DFT results

orthorhombic Pd₅Sn₂ (Ibam) / r2SCAN meta-GGA / average volume per atom 16.8 A^3/atom
triclinic Ca₅Ge₃O₁₁ (P-1), Si_Ge (site 3 of 3), site fraction 1/6 / HSE06 hybrid DFT / unit cell dimension a 6.973 Å / lattice parameter b 6.981 Å / lattice constant c 11.01 Å / average distance from the impurity site to the 4 nearest atoms 1.644 Å / relative variation of the volume per atom -0.864 %
RbGdO2 (R-3m), (11-20) surface, 7.0 Å film / HSE06 hybrid DFT / electron affinity (EA) 0.96 eV
orthorhombic Ba₂WO₅ (Pnma), Au_W, site fraction 1/4 / r²SCAN+D3(BJ) / net μ_spin per cell 1 Bohr magnetons / maximum local spin moment 0.181 Bohr magnetons
hexagonal close-packed Sn, (10-11) slab, slab thickness = 10.2 Å / HSE06 hybrid DFT (remark: doubtful: it includes the strain energy of another functional's geometry) / γ_surf 0.36 J/m^2; vs experiment: Sn (I41/amd): mean surface energy = 0.68 J/m² (solid at melting point)
ZnBr₂, V_Zn[0] in a sheet, 36-site supercell / HSE06 hybrid DFT / ionisation energy 7.27 eV
tetragonal LaCu₂P₂ (I4/mmm) / HSE06 hybrid DFT / mean density of states in a window of roughly ±0.2 eV centred on EF 0.255 states/eV per atom
orthorhombic Cu₂CdSiS₂Te₂ (Fmm2) / DFT (PBEsol) / hole conductivity effective mass (directional harmonic mean) 0.443 m_0 / GH 24.11 GPa / E_Hill 64.48 GPa / ν_VRH 0.337 / polycrystalline longitudinal sound velocity 4.275 km/s
rhombohedral Zr₈C₄N (R-3m) / PET-MAD-S 1.6 (machine-learned potential) / elastic tensor component C44 80.38 GPa / ω_max(Γ) of the simulation cell 601.5 1/cm / ν_VRH 0.217 / polycrystalline longitudinal sound velocity 6.391 km/s / vt (polycrystal) 3.841 km/s / elastic Debye temperature θD 501.5 K
orthorhombic TiIrGe (Pnma), (010) slab, slab thickness = 7.9 Å / DFT-LDA (remark: doubtful: it includes the strain energy of another functional's geometry) / γ_surf 2.36 J/m^2
tetragonal V₂Al₃ (P4/m), (110) slab, slab thickness = 8.5 Å / HSE06 hybrid DFT (remark: doubtful: it includes the strain energy of another functional's geometry) / γ_surf 2.30 J/m^2
VPd₃Cu₂, (101)-oriented film, ~13 Å slab cut parallel to {301} of the tetragonal parent structure, with Ag occupying the outermost Cu sites / r2SCAN meta-GGA / mean density of states in a window of roughly ±0.2 eV centred on EF 0.689 states/eV per atom
orthorhombic Yb₅Ag₃ (Fmmm), V_Yb[0] (site 3 of 3), 32-site supercell / r2SCAN meta-GGA / mean density of states in a window of roughly ±0.4 eV centred on EF 0.556 states/eV per atom
BeZnS₂, (11-20)-oriented film, approx. thickness: 7 Å, orientation: {110} (parent cubic basis) / r²SCAN+rVV10 / electron affinity (EA) 3.02 eV
orthorhombic Ti₃WSi₈ (C222) / DFT-LDA / mean density of states in a window of roughly ±0.4 eV centred on EF 0.346 states/eV per atom
orthorhombic Ba₅Ag₃ (Fmmm), Heᵢ[0], 32-site supercell / HSE06 hybrid DFT / mean density of states in a window of roughly ±0.4 eV centred on EF 0.779 states/eV per atom
mitrofanovite Pt₃Te₄, Mo_Pt (next to 3 Pt and 3 Te), site fraction 1/12 / HSE06 hybrid DFT / mean density of states in a window of roughly ±0.4 eV centred on EF 0.266 states/eV per atom
WPd3Cu2 (P4/mmm), (110) surface, 7.8 Å film / GAM (remark: doubtful: it includes the strain energy of another functional's geometry) / γ_surf 1.76 J/m^2
FeCoNi, (001)-oriented film, thickness: approx. 11 Å, indexing: ordered cell / HSE06 hybrid DFT / mean density of states in a window of roughly ±0.2 eV centred on EF 0.230 states/eV per atom / spin polarization P close to the Fermi level -20.27 % / maximum local spin moment 3.432 Bohr magnetons
SrAgCu (I-4m2), (100) surface, 8.5 Å film / DFT (PBEsol) / work function 3.19 eV
tetragonal Pt₈Ni (I4/mmm) / PBEsol+DMFT / largest long-lived d-shell local moment in the paramagnetic state 0.540 Bohr magnetons / max. instantaneous d moment 1.061 Bohr magnetons / m*/m_band 1.301
CdAs2 (I4122), Al substituting for As, 1 in 16 / r2SCAN meta-GGA / lattice constant c 4.724 Å / average distance from the impurity site to the 4 nearest atoms 2.623 Å / relative variation of the volume per atom 0.611 %
tetragonal RhCo₄Ga₅ (P4/mmm), (110) slab, slab thickness = 6.1 Å / HSE06 hybrid DFT (remark: doubtful: it includes the strain energy of another functional's geometry) / γ_surf 1.05 J/m^2
monoclinic YAu₈Al₂ (C2/m), (110) slab, slab thickness = 12.1 Å / r2SCAN meta-GGA / work function 4.72 eV